At the rev-vdW-DF2 level, Cu3Mo13 (Amm2) shows a density of states within about 0.4 eV of the Fermi level of 0.827 states/eV per atom. At the DFT-PBEsol level, Mn2CuAl5 (Amm2) shows a density of states within about 0.4 eV of the Fermi level of 0.467 states/eV per atom, a spin polarisation near the Fermi level of -13.22 % and a largest spin moment on one atom of 2.284 μB.